Calculated properties

GGA-PBE predicts that a neutral O vacancy defect (site 2 of 3) in orthorhombic tridymite (silicon dioxide) (#20) (36-atom supercell) has an avg. 1NN radial relaxation around the defect (+ outward, − inward) of -0.449 Å and a greatest distance moved by any host atom of 0.882 Å.

GGA-PBEsol gives a neutral C vacancy defect (site 4 of 5) in TiHf3NbC5 (#8) (30-atom supercell) an avg. 1NN radial relaxation around the defect (+ outward, − inward) of 0.084 Å and a greatest distance moved by any host atom of 0.089 Å.

GGA-PBE predicts that a neutral In-on-Ga antisite (site 2 of 3) in InGa3Al2N6 (#156) (36-atom supercell) has an avg. 1NN radial relaxation around the defect (+ outward, − inward) of 0.157 Å and a greatest distance moved by any host atom of 0.159 Å.

r²SCAN gives a neutral B vacancy defect (site 3 of 4) in AlGaB4N6 (#6) (24-atom supercell) an avg. 1NN radial relaxation around the defect (+ outward, − inward) of 0.167 Å and a greatest distance moved by any host atom of 0.270 Å.